With r²SCAN, we obtain for α-Si3N4 (+4.5% biaxial strain in the (11-20) plane, other dimensions held) a mean nearest-neighbour distance of 1.770 Å, a shortest N–neighbor distance in the first coordination shell of 1.756 Å and a longest center-to-vertex distance in the N coordination polyhedron of 1.811 Å.
With PBEsol, we obtain for BaSr2CdTe4 (space group Cmmm) an electron band mass of 0.15 mₑ.
Calculations on InAl2P3 (space group I-4m2) (+1% biaxial strain in the (001) plane) with PET-OMat-S (machine-learned potential) yield a strain-induced change in total energy of 1.514 meV/atom and a mean in-plane normal stress in the tension-positive convention of 1.062 GPa.
Calculations on perovskite KZnF3 (space group Pm-3m) (at 20 GPa) with HSE06 yield a lattice parameter a of 3.851 Å, a calculated density of 4.696 g/cm3, a mean nearest-neighbour distance of 2.085 Å, a shortest K–neighbor distance in the first coordination shell of 2.723 Å, a longest center-to-vertex distance in the K coordination polyhedron of 2.723 Å and a volume change of -15.89 %. In experiments on KZnF3 (cubic perovskite, Pm-3m) at ambient pressure, the density is 4.024 g/cm³ (295 K, X-ray density). In experiments on KZnF3 (perovskite, Pm-3m) at ambient pressure, a = 4.06 Å (cubic or pseudocubic cell).
Calculations on LiYSn2 (space group I4/mmm) with PBEsol yield a lowest q = 0 optical phonon frequency ν_opt (minus sign if imaginary) of 97.61 cm^-1, a 300 K lattice-scattering resistivity in the basal plane of 28.14 μΩ-cm, a phonon-limited electrical resistivity ρc at 300 K of 33.99 μΩ-cm, a λep of 0.459 and a mean free path le of conduction electrons at 300 K of 7.328 nm.
With PET-OMAD-S (machine-learned potential), we obtain for Mo4InC2As (space group P-6m2) a Voigt–Reuss–Hill shear modulus of 74.99 GPa, a VRH Young's modulus of 198.0 GPa, an elastic constant C11 of 257.4 GPa, an elastic constant C12 of 122.4 GPa, an elastic constant C13 of 153.7 GPa and an elastic constant C33 of 285.9 GPa.
Calculations on Pb2HgSnS4 (space group Pmm2) with PET-MAD-S 1.6 (machine-learned potential) yield a heat of formation of -0.5 eV/atom.
Calculations on Zn6SeTe5 (space group R3) with PBEsol yield a volume of 27 Å³/atom.
Calculations on BaSr3SbBr5 (space group Imm2) with BEEF-vdW yield a volume of 39 Å³/atom.
Calculations on Ga2AlAs3 (space group P3m1) with HSE06 yield a computed bandgap of 1.7 eV.
Calculations on WMnAl (space group I4mm) (on the lattice of CrMnAl) with r²SCAN yield a lowest q = 0 optical phonon frequency ν_opt (minus sign if imaginary) of 272.9 cm^-1.
Calculations on ScZrRu2 (space group I4/mmm) with r²SCAN yield a lattice parameter a of 4.561 Å, a c lattice constant of 6.442 Å, a calculated density of 8.385 g/cm3, a mean nearest-neighbour distance of 2.792 Å and a Zr–neighbour distance averaged over the 8 closest atoms of 2.792 Å.
Calculations on Ta3AlC (space group Cmcm) with HSE03 yield a DOS near EF (about ±0.2 eV) of 0.284 states/eV per atom.
Calculations on Rb3YBr6 (space group R-3) with LDA yield a volume of 37 Å³/atom.
Calculations on Na2SnZrSe4 (space group P2/m) with LDA yield a heat of formation of -1.1 eV/atom.
With optB88-vdW, we obtain for In2GaAl2As5 (space group I-4m2) (on the lattice of In2GaAl2P5) a computed bandgap of 1.2 eV.
Calculations on Nb2Ta2CN3 (space group P3m1) with r2SCAN+SOC yield a heat of formation of -1.0 eV/atom.
Calculations on Na2ZnCl4 (space group Cmmm) with PBEsol yield a total (electronic + ionic) dielectric constant of 7.
With r2SCAN+D3(BJ)-ATM, we obtain for CaAg4P2 (space group Cmmm) (-0.8% biaxial strain in the (001) plane) a DOS near EF (about ±0.2 eV) of 0.233 states/eV per atom, a strain-induced change in total energy of 0.994 meV/atom and a mean in-plane normal stress in the tension-positive convention of -1.105 GPa.
With optB88-vdW, we obtain for NbRu3 (space group I4/mmm) (on the lattice of NbAl3) a computed bandgap of 0.0 eV. As measured, unstrained NbRu3 (phase not stated) has a band gap of 0 eV (a metal, no gap).
Calculations on BaGaSi (space group P-6m2) with optB88-vdW yield a heat of formation of -0.5 eV/atom.
With optB88-vdW, we obtain for Sr2YAgS4 (space group P2/m) (on the lattice of Sr2YAgSe4) a computed minimum direct energy gap of 1.664 eV.
Calculations on Hg3ZnS2Te2 (space group Pmm2) (-2.4% biaxial strain in the (001) plane) with Stillinger-Weber (force field) yield a volume of 27 Å³/atom.
With r²SCAN, we obtain for ThNBr (space group P4/nmm) (-1.5% biaxial strain in the (001) plane) a lattice parameter a of 4.010 Å, a c lattice constant of 8.516 Å, a calculated density of 7.903 g/cm3, a mean nearest-neighbour distance of 2.661 Å, a shortest N–neighbor distance in the first coordination shell of 2.327 Å and a longest center-to-vertex distance in the N coordination polyhedron of 2.327 Å. Experiment gives unstrained ThNBr (PbFCl type, P4/nmm) a = 4.11, c = 7.468 Å.